First-principles data

compound & space group & theory & result \\
\hline
CsNa4Ag3F12 & Im-3 & r2SCAN & net magnetization 0.1 μB per atom \\
GaMn5S8 & F-43m & r2SCAN & occupied S 3p band center relative to the Fermi level -3.55 eV \\
VInK2Br6 & P-1 & r2SCAN+U+rVV10 & E_above_hull 122 meV/atom; volumetric mass density 3.74 g/cc \\
ZnPt3Ca2Si4 & P-4m2 & r2SCAN & absorption cross section per unit volume of a small sphere in water from 400 to 700 nm 28 μm²/μm³; absorption cross section per unit volume of a small sphere in water from 700 to 1350 nm 5.5 μm²/μm³ \\
Zn4NiCo & Cmmm & r2SCAN & electronic density of states at the Fermi level N(EF) 0.42 per eV per atom \\
ZnCl2·3H2O & P-1 & r2SCAN with spin–orbit coupling & VB spin splitting 0.00 meV; valence-band spin-splitting coefficient α 0.00 eV Å; conduction-electron spin splitting 0.00 meV; CB spin-splitting coefficient α 0.00 eV Å \\
Cs2CaC2O6 & R-3m & r2SCAN with spin–orbit coupling & VB spin splitting 0.00 meV; valence-band spin-splitting coefficient α 0.00 eV Å; conduction-electron spin splitting 0.00 meV; CB spin-splitting coefficient α 0.00 eV Å \\
Ag4GeTe3 & Cc & r2SCAN+rVV10 & DOS effective mass md* of the conduction band 1.2 m_e; CB effective density of states at 300 K 3.3e+19 per cm³; E_CB2 − E_CB1 0.05 eV; effective mass of holes 0.56 m_e; hole DOS effective mass 1.1 m_e; Nv at 300 K 2.9e+19 per cm³ \\
Hf2Zn3Ga3 & Pmmm & r2SCAN & unscreened Drude plasma energy 5.66 eV; smallest principal Drude plasma energy ħω_p 5.51 eV; ħω of the lowest plasmon 15.90 eV; total solar absorptance of an opaque surface 45 %; T_lum (film thickness 10 nm) 16 %; width of the hyperbolic frequency range 0.00 eV \\
BiSrBa2O6 & P21/c & r2SCAN & Ba 5d PDOS at EF (states/eV/Ba atom) 0.042; Sr 4d PDOS at EF (states/eV/Sr atom) 0.028; Bi 6s PDOS at EF (states/eV/Bi atom) 0.001; Bi 6p PDOS at EF (states/eV/Bi atom) 0.004; O 2p PDOS at EF (states/eV/O atom) 0.68 \\
PdCuKO2 & Imma & r2SCAN & effective mass of holes in the b direction 0.68 m_e; hole effective mass along c 2.8 m_e; hole eff. mass (a direction) 3.6 m_e \\
TiZr3N4 & R-3m & r2SCAN & electric field gradient Vzz at Ti 0.20 ×10²¹ V/m²; asymmetry parameter of the electric field gradient at Ti 0.00; magnitude of e²qQ/h at the Ti site 1.19 MHz; highest NQR transition frequency for Ti 0.255 MHz \\